Simulation summary

Formula, Symmetry, Functional, mh* (harmonic average over directions) [m_0]
Li2Ga2Se3S, Fmm2, GGA-PBEsol, 0.513